Computed values

* AgBaS2ScTe (space group Cmcm): vdW-DF CBM effective mass 0.96 mₑ
* NaGaS2 (space group I4/mcm): PBEsol CBM effective mass 0.24 mₑ
* AsHg3In3P2Se3 (space group Cm): HSE06 CBM effective mass 0.04 mₑ
* ordered MgS0.2Te0.8 (space group R3m): MS1 CBM effective mass 0.29 mₑ
* Al7As4PSb2 (space group R3m): r2SCAN CBM effective mass 0.35 mₑ
* Al2MgSe4 (space group P-42m): r2SCAN CBM effective mass 0.23 mₑ
* Zr3PbO8 (space group C222): revTPSS CBM effective mass 1.66 mₑ
* Ga2MgSb4Si (space group I-42m): PBEsol (remark: doubtful: the gap is so narrow that the bands may be inverted) CBM effective mass 0.03 mₑ
* Sc2InGaN4 (space group R-3m): PBEsol CBM effective mass 0.59 mₑ
* AlCl5H2 (space group P1): r²SCAN+D3(BJ) CBM effective mass 0.50 mₑ
* BiGaO6Zn2 (space group R3): AM05 (remark: doubtful: the gap is so narrow that the bands may be inverted) CBM effective mass 0.16 mₑ
* In2O5Pb2 (space group P4/mmm): LDA (remark: doubtful) CBM effective mass 0.46 mₑ
* ordered MgS0.5Se0.25Te0.25 (space group Cm): MS0 (remark: doubtful) CBM effective mass 0.31 mₑ
* Na3Ag3Sb2 (space group R-3m): r2SCAN (remark: doubtful) CBM effective mass 0.19 mₑ
* Al5AsSb4 (space group Imm2): r2SCAN CBM effective mass 0.39 mₑ
* InAl4Sb5 (space group Imm2): HSE06 (remark: doubtful) CBM effective mass 0.29 mₑ